Computed values

Bi2TiZr6 in P-62m, substitutional hafnium impurity at the zirconium site (14-fold site), 5.56% Hf-doped by HSEsol → DOS within ~0.4 eV of EF 0.547 states/eV per atom